Q: What does r2SCAN give for the recoil ejection of SiF2 from the surface of HF-modified Si(100) (5.1 HF nm⁻² added to the bare p(2×2) buckled-dimer surface) (COM kick to SiF₂ along the outward normal, 2 Si-Si bonds to slab, group's Si at depth 1.37 Å from topmost atom, A_cell = 1.18 nm², T = 0 K) (remark: this method missed its lab check on differences between elements' cohesive energies)?
A: The energy required to fully detach neutral SiF₂ without re-optimisation of either fragment is 3.60 eV.